Simulation summary

BaMgAg (space group I4/mmm), neutral Ag vacancy, supercell size: 30 atoms | HSE03 | density of states within about 0.4 eV of the Fermi level: 0.715 states/eV per atom
Pt2Ni3B2 (space group C2/m), neutral Ni vacancy (4-fold site), supercell size: 35 atoms | PBEsol | density of states within about 0.4 eV of the Fermi level: 0.595 states/eV per atom
MgMo2Si2 (space group P4/mbm) | HISS | density of states within about 0.4 eV of the Fermi level: 0.061 states/eV per atom
PdCu2In (space group P4/mmm) | LDA | density of states within about 0.4 eV of the Fermi level: 0.366 states/eV per atom
Hf3ZrN2 (space group P-3m1), O at the N position (next to 6 Hf), 1/12 substitution | PBEsol | density of states within about 0.4 eV of the Fermi level: 0.659 states/eV per atom
discandium carbide (Sc2C) (space group P-3m1), Ti at the Sc position, 1/18 substitution | HSE06 | density of states within about 0.4 eV of the Fermi level: 0.587 states/eV per atom
CaPt2In7 (space group Fmmm) | PBEsol (remark: doubtful: it relaxed to a cell whose proportions differ from the given one's by over 8%) | density of states within about 0.4 eV of the Fermi level: 0.358 states/eV per atom
Zr2Ta2MoC5 (space group C2/m), P at the C position (next to 6 Ta), 1/15 substitution | rev-vdW-DF2 | density of states within about 0.4 eV of the Fermi level: 0.273 states/eV per atom
MgGa2Al2 (space group I4/mmm) | r²SCAN (remark: doubtful) | density of states within about 0.4 eV of the Fermi level: 0.252 states/eV per atom
Hf5Te4 (space group I4/m), Pt substituting for Hf (12-fold site), 6.67% Pt | rev-vdW-DF2 | density of states within about 0.4 eV of the Fermi level: 0.571 states/eV per atom
Cs2TcBr4I2 (space group I4/mmm) | r²SCAN+SOC (remark: doubtful: a missing or small moment may come from starting with too little spin, or none) | density of states within about 0.4 eV of the Fermi level: 0.844 states/eV per atom
Ge2SbSe3 (space group P2_1/m) | HSE06 | density of states within about 0.4 eV of the Fermi level: 0.173 states/eV per atom
Ca2ZnSn (space group P4/mmm), neutral Sn-on-Zn antisite defect, supercell size: 32 atoms | HSE06 | density of states within about 0.4 eV of the Fermi level: 0.356 states/eV per atom
Ti5O9 (space group P-1) | BEEF-vdW | density of states within about 0.4 eV of the Fermi level: 0.542 states/eV per atom | spin polarisation near the Fermi level: 38.81 % | largest spin moment on one atom: 0.520 μB
SrMg6In6 (space group C2/m), neutral In-on-Mg antisite defect (site 2 of 2), supercell size: 26 atoms | HSE06 | density of states within about 0.4 eV of the Fermi level: 0.326 states/eV per atom
calcium ruthenium trioxide (CaRuO3) (space group P6_322) | PBEsol | density of states within about 0.4 eV of the Fermi level: 0.572 states/eV per atom
MoMn2Al (space group Fm-3m), neutral Mo-on-Mn antisite, 32-atom cell | PBEsol | density of states within about 0.4 eV of the Fermi level: 0.851 states/eV per atom | spin polarisation near the Fermi level: -41.92 % | net spin moment of the cell: 8.748 μB | largest spin moment on one atom: 0.822 μB
Sc2AsSe (space group P4/mmm), neutral As-on-Sc antisite defect (next to 4 As and 2 Se), supercell size: 32 atoms | r²SCAN | density of states within about 0.4 eV of the Fermi level: 0.422 states/eV per atom
Ti15VMo8Co8 (space group F-43m) | rMS-RPBEl | density of states within about 0.4 eV of the Fermi level: 0.817 states/eV per atom
L12 PtNi3 (space group Pm-3m), Ga at the Pt position, 1/8 substitution | v2-sregTM | density of states within about 0.4 eV of the Fermi level: 1.200 states/eV per atom | spin polarisation near the Fermi level: -57.96 % | net spin moment of the cell: 18.36 μB | largest spin moment on one atom: 0.730 μB
Ti2Ta2Ge3Si5 (space group C2), As at the Si position (next to 4 Ge, 5 Si, 3 Ta and 2 Ti), 1/10 substitution | r²SCAN | density of states within about 0.4 eV of the Fermi level: 0.326 states/eV per atom
HfZr3NbN5 (space group I4mm) | PBEsol (remark: doubtful) | density of states within about 0.4 eV of the Fermi level: 0.358 states/eV per atom
Y8C4Bi (space group C2/m), neutral Y vacancy (site 2 of 4), supercell size: 26 atoms | HSE12s | density of states within about 0.4 eV of the Fermi level: 0.501 states/eV per atom
SrPdGe3 (space group I4mm), Cu substituting for Pd, 1 in 5 | PBEsol | density of states within about 0.4 eV of the Fermi level: 0.314 states/eV per atom